DFT results

Mg6Sn2Ge in P-3m1 | DFT-r2SCAN | bulk over shear modulus 1.24 | longitudinal sound speed 5.41 km/s | transverse sound speed 3.37 km/s | mean sound speed 3.72 km/s | Debye temperature 382 K | minimum lattice thermal conductivity 0.81 W/(m K)
Sc3Ag2In4 in C2/m | DFT-r2SCAN | calculated band gap 0.0 eV